{"compound": "CaAuP", "space_group": "#194", "method": "r2SCAN meta-GGA", "remark": "without LO-TO splitting", "highest zone-center phonon [cm⁻¹]": 239}
{"compound": "hexagonal close-packed palladium", "method": "PET-OMAD-S (machine-learned potential)", "remark": "without LO-TO splitting", "highest zone-center phonon [cm⁻¹]": 225}
{"compound": "ScZrTaO6", "space_group": "P42nm", "system": "+2.4% biaxial strain in the (001) plane, other dimensions held", "method": "HSE06 hybrid DFT", "remark": "without LO-TO splitting", "highest zone-center phonon [cm⁻¹]": 794}
{"compound": "Ba2OsBiO6", "space_group": "#148", "system": "under 6 GPa pressure", "method": "DFT (PBEsol)", "remark": "not the ground state; without LO-TO splitting", "highest zone-center phonon [cm⁻¹]": 751}